Crystal & Symmetry & Theory & Electronic density of states near the Fermi level (within about 0.2 eV) [states/eV per atom] & Spin polarisation near the Fermi level [%] & max. atomic spin moment m_s [μB] \\
\hline
CoCu3Al4 & P4/mmm, tetragonal & r²SCAN & 0.199 & 14.83 & 0.830 \\